We ran r²SCAN+rVV10 on a neutral Pb atom on Ge's site in hydrogen-covered germanium (111) surface (1.25 nm² supercell) (remark: this method missed its lab check) and found that its segregation energy from the eighth atomic layer to the top atomic layer (negative if favourable) is 0.17 eV, its segregation energy from the eighth atomic layer to the second atomic layer (negative if favourable) is -0.04 eV, its segregation energy from the eighth atomic layer to the third atomic layer (negative if favourable) is -0.07 eV and its segregation energy from the eighth atomic layer to the fourth atomic layer (negative if favourable) is -0.02 eV.